Calculated properties

According to r²SCAN+rVV10, the reaction O-H* + Co(acac)2 → O-Co(acac)* + Hacac (first ligand exchange) on alpha-cristobalite SiO2 (101) surface, single silanol coverage 4.9 /nm² (1.63 nm² cell) has a d(H–O) at the TS (bond formed) of 1.09 angstrom, a d(Co–O) at the TS (bond formed) of 1.98 angstrom, a R(O-H) in the transition-state geometry, bond broken of 1.32 angstrom, a transition-state interatomic distance of the Co–O bond broken in the reaction, smaller of two values of 2.02 angstrom, a R(Co-O) in the transition-state geometry, longer of the two bonds broken of 2.81 angstrom and a lower bound on the magnitude of the imaginary frequency at the transition state of 40 1/cm.
According to r²SCAN+rVV10, the reaction O-H* + (O)2Ti(OiPr)2* → (O)3Ti(OiPr)* + iPrOH (later ligand exchange; following O-H* + Ti(OiPr)4 → O-Ti(OiPr)3* + iPrOH and then O-H* + O-Ti(OiPr)3* → (O)2Ti(OiPr)2* + iPrOH; the grafted Ti is bonded to two O and one OH of the surface) on α-Al2O3(0001) bearing 15.3 bridging OH per nm² (hydroxylated) (1.37 nm² cell) has a TS bond length of the new H-O bond of 1.15 angstrom, a saddle-point distance R(O···H) of the bond broken in the reaction of 1.28 angstrom, a saddle-point distance R(Ti···O) of the bond broken in the reaction of 2.10 angstrom and a transition-state ν_imag (lower bound) of 714 1/cm.
At the r²SCAN+rVV10 level, the reaction OH* + phenol → OPh* + H2O (surface group's replacement) on hydroxylated rutile SnO2(110), with 4.7 terminal OH and 4.7 bridging OH per nm² (1.29 nm² cell) (remark: sensitive to the slab's thickness) shows a d(H–O) at the TS (bond formed) of 1.08 angstrom, a d(Sn–O) at the TS (bond formed) of 2.58 angstrom, a R(O-H) in the transition-state geometry, bond broken of 1.31 angstrom, a R(Sn-O) in the transition-state geometry, bond broken of 2.58 angstrom and a lower bound on the magnitude of the imaginary frequency at the transition state of 168 1/cm.